Simulation summary

Q: What does LDA give for the (1 0 0) surface of monoclinic GeMgO<sub>3</sub> (C2/m, #12) (thickness t = 21.3 Å) (remark: doubtful: it includes the strain energy of another functional's geometry)?
A: The surface energy is 1.20 J/m².

Task: estimate the PBEsol result for the (10-10) surface of rhombohedral AgAl (R-3m, #166) (thickness t = 6.7 Å).
Answer: surface energy 0.97 J/m²